DFT results

Compound, Symmetry, Case, Theory, Remark, Formation enthalpy [eV]
tetragonal RuSi3Th, I4mm, "neutral Si vacancy defect (5-fold site), 25-atom cell, from the pure elements", r2SCAN+SOC, doubtful: it includes the strain energy of another functional's geometry, 1.74
orthorhombic As3In4N, Amm2, "neutral In vacancy defect (next to 2 N), 32-atom cell, from the pure elements", r2SCAN meta-GGA, -, 2.74
monoclinic As5Ga6P, C2, "neutral Cu interstitial defect, 36-atom cell, from the pure elements", r2SCAN+D3(BJ), doubtful: it includes the strain energy of another functional's geometry, 2.38
rhombohedral MoS3TeW, R3m, "neutral Te vacancy defect, 54-atom cell, from the pure elements", r2SCAN+D3(BJ), -, 1.19
Ga6NP2As3, C2, "neutral As-on-P antisite (site 2 of 2), 36-atom cell, from the pure elements", HSE06 hybrid DFT, doubtful: it includes the strain energy of another functional's geometry, 0.30
tetragonal HfInNb, I4mm, "neutral In vacancy defect, 27-atom cell, from the pure elements", MACE-MPA-0 (machine-learned potential), -, 2.63
Ti3Ta2Nb2N7, Cm, "neutral N vacancy (next to 3 Nb, 2 Ta and 1 Ti), 42-atom cell, from the pure elements", PET-OMAD-S (machine-learned potential), -, 4.02
tetragonal CrMnV4, P4/mmm, "neutral Mn-on-vanadium antisite (next to 1 Cr, 4 Mn and 9 V), 24-atom cell, from the pure elements", HSE06 hybrid DFT, doubtful: it includes the strain energy of another functional's geometry, 2.18
rhombohedral CrGa3Rh4, R-3m, "neutral Rh vacancy defect (14-fold site), 32-atom cell, from the pure elements", vdW-DF2, doubtful: it includes the strain energy of another functional's geometry, 0.43
Mg5Sn2, C2/c, "neutral Mg-on-Sn antisite, 28-atom cell, Mg-rich", r2SCAN+SOC, doubtful: it includes the strain energy of another functional's geometry, 0.31
monoclinic Ti3W5, C2/m, "neutral W vacancy defect (next to 2 Ti and 12 W), 24-atom cell, Ti-rich", SOGGA, doubtful: it includes the strain energy of another functional's geometry, 4.78
orthorhombic MoNbTaW, Cmm2, "neutral Ta-on-W antisite, 36-atom cell, from the pure elements", OFR2, doubtful: it includes the strain energy of another functional's geometry, -0.01